r²SCAN+rVV10 gives a gain peak (mostly the rock of CH3 bonded to O) in the infrared difference spectrum (after less before, reacting groups only, field normal to the surface, 20 cm-1 line width) of the step O-HfCl3* + MeOH → O-HfCl2(OMe)* + HCl (earlier: HfCl4 binds at O-H and loses Cl as HCl) on α-cristobalite SiO2(101) with 4.9 single silanols per nm² (1.6 nm² cell) (remark: not checked against measurements; the product may have lower forms) a height-matched single-line IR intensity gained per simulation cell of 1.7 km/mol.

GGA-PBEsol predicts that Hf0.5Zr0.5O2:(Sr,Nb) in the polar Pca2₁ phase, on 6.25% and 12.5% of cation sites respectively (unstressed, one Hf13Zr13Nb4Sr2O64 SQS, uniform polarization inversion, polar → tetragonal → reversed polar) (remark: not checked against measurements) has an energy of the polarization-reversed state with respect to the starting state, for a fixed dopant arrangement of -17.9 meV per formula unit and a half of the polarisation reversal 2P_s along the c-axis of 51.2 μC/cm2.

r²SCAN predicts that Nb on Ta's site in amorphous TaB2 (mean over sites) (remark: not checked against measurements; a learned potential made the glass; sites were chosen for an easy hop of the host's atom) has a dopant–vacancy pair binding energy, adjacent Ta vacancy, positive if attractive of 0.01 eV, a ΔE‡ for the hop into a neighboring Ta vacancy of 1.79 eV and a difference in vacancy-mediated diffusion activation energy from Ta self-diffusion, taken as barrier difference less vacancy binding energy of -0.12 eV.

r²SCAN+rVV10//rev-vdW-DF2 predicts that the reaction Ti(CH3CH(CH3)O)4* → Ti(CH3CH(CH3)O)3(CH3C(CH3)O)* + H* on Si-terminated C54-TiSi2(111) precovered with 13.2 H per nm² (slab area 1.82 × 10⁻¹⁴ cm² per cell) (remark: the same calculation in rev-vdW-DF2 missed its lab check on clean surfaces' barriers; the layer has a lower arrangement that the search missed; the surface itself rearranges; the layer rearranges into a higher form than its reference, and a lower one may exist; the search may have missed a lower arrangement of the layer; may include a further rebuilding of the surface) has a transition-state energy relative to the gas-phase reactant of -0.01 eV and an ETS(covered) − ETS(clean), both relative to the gas phase of 0.86 eV.

PBEsol ΔSCF on r²SCAN+rVV10 geometries gives an N atom (bonded to 2 C and Hf, and to Al of the surface) of intact adsorbed Hf(NEtMe)4 on amorphous Al2O3 with 7.2 OH per nm² (coverage 0.45 per nm²) (remark: its lab check passed, but had no case like this; one small patch, and a learned potential made the glass; the surface is metastable, as it has a lower form; at best metastable, as a reacted form is lower) a N 1s core ionization energy (relative to the vacuum level of the surface with no adsorbate, calibrated using one experimental peak) of 403.43 eV.

CCSD(T)//ωB97X-D3(BJ) gives the gas-phase abstraction Ti(CH3)Cl3 + OH → Ti(CH2)Cl3 + H2O (remark: the same calculation in ωB97M-V missed its lab check on activation energies; its basis overbinds saddles with such heavy atoms, so the barrier is probably too low) an enthalpy barrier at 298 K with respect to the free reactants on the doublet potential energy surface of 8.8 kJ/mol.

detailed balance with unit sticking on optB88-vdW//rev-vdW-DF2 gives adsorbed Mo(C6H6)2 on Mo(110) (remark: the same calculation in rev-vdW-DF2 missed its lab check on binding energies) a log10 of the rate constant for desorption in s⁻¹ at 300 °C of -0.4.

r²SCAN+rVV10 gives a Bi adatom on Ta(100) a shortest distance to an Ta atom at the most stable adsorption site of 2.95 Å, an adsorption height at the most stable site, measured from the clean surface's topmost atom of 1.76 Å, a Bader charge in the ground-state adsorption site of -0.87 e and a magnitude of the adatom's Hirshfeld magnetic moment (spin only) at the lowest-energy site of 0.00 Bohr magnetons.

r²SCAN with HSE06 band edges predicts that a bismuth substitutional on gallium (Bi_Ga) in GaAl3P4 (space group #215) (alloy with an ordered atomic arrangement) has an upper limit of the stable charge-state range of 2 e and a lower limit of the stable charge states of 0.00 e.

HSE gives a gold substitutional (Au_C) in diamond (carbon) (charge -2, spin 1/2, about Cs symmetry, nucleus: C with 4 C at 1.52 to 1.55 Å, 2.32 Å from the atom with the most spin, mean of 2 alike) a principal ¹³C hyperfine coupling constant of smallest magnitude of 29.6 MHz, an intermediate-magnitude principal value of the ¹³C hyperfine tensor of 29.7 MHz, a ¹³C hyperfine tensor eigenvalue with the largest absolute value of 38.3 MHz and a core polarisation term of the ¹³C isotropic HFCC of -2.41 MHz.

PBEsol on HSE06 geometries predicts that the lutetium-copper pair (Lu_Hf–Cu_i) in monoclinic hafnium oxide (space group #14) (charge -1, spin 1/2, about C1 symmetry, nucleus: Lu with 7 O at 2.20 to 2.31 Å and 1 Cu at 2.64 Å, part of the defect, 2.64 Å from the atom with the most spin) (remark: this charge is never the stable one) has a local spin population from Voronoi analysis of 0.002 electrons.

binary-encounter-Bethe (BEB) theory on Hartree-Fock orbitals with an ωB97M-V threshold predicts that gaseous CrO2H(NMe2) (name: (dimethylamido)hydridodioxochromium) (remark: not checked against measurements; its ionization threshold is unsure) has a σ_ion (total, electron impact, 10 eV) of 0.000674 Å², a σ_ion (total, electron impact, 12 eV) of 0.205 Å², a σ_ion (total, electron impact, 15 eV) of 0.785 Å², a σ_ion (total, electron impact, 20 eV) of 3.12 Å², a σ_ion (total, electron impact, 30 eV) of 7.24 Å² and a σ_ion (total, electron impact, 50 eV) of 11.2 Å².

RPBE on r²SCAN+rVV10 geometries predicts that the short-circuited Cr/PbZr0.5Ti0.5O3/Cr heterostructure (tetragonal P4mm film, all layers (001)-oriented) (17 cation planes thick, ending in (Zr,Ti)O2, ordered alloy, bcc Cr strained to fit the film, abrupt single-domain model) (remark: the same calculation in r2SCAN+rVV10 missed its lab check; carriers spilled into the film in r2SCAN+rVV10, so barriers and fields reflect a pinned band edge, not the interface; includes any change in the interface's bonding) has an electron barrier change ΔΦn upon polarization switching (away from the electrode minus toward it) of 0.62 eV.

ωB97M-V/SMD//B3LYP-D4 gives WO2(OH)–OWO2OH + H2O (aqueous W–O cleavage, WO3 cluster model) (hydrolytic cleavage in neat water with 4 additional explicit waters) (remark: this method missed its lab check; includes the metal's uptake of water; the metal may hold too few waters; forms with a further bridge, which can be much lower, were left out) a relative electronic energy of the pre-reactive complex (separated reactants set to zero) of -135.3 kJ/mol, a TS electronic energy relative to free reactants (W-O bond breaking) of -84.7 kJ/mol and an electronic energy of the post-reactive complex measured from the reactants at infinite separation of -102.2 kJ/mol.

r²SCAN+rVV10 predicts that perovskite BaTiO3:Nd,Al (1 Nd_Ba + 1 Al_Ti per 8 f.u.) (1 SQS cell, unstressed, sp. gr. R3m, apc ≤ bpc ≤ cpc) (remark: not checked against measurements) has a lattice parameter along the a axis of 3.967 Å, a lattice constant b of 3.967 Å, a unit cell parameter c of 3.967 Å, a V/Z of 62.45 Å³, an average cation–anion–cation bond angle between linked octahedra of 174.1 deg and a max. cell-angle deviation from 90° of 0.1 deg.

ωB97M-V//ωB97X-D3(BJ) gives the gas-phase dissociation NbF5(NCMe) → NbF5 + MeCN (NCMe: acetonitrile) (remark: not checked against measurements) a bond dissociation energy at 0 K of 0.86 eV.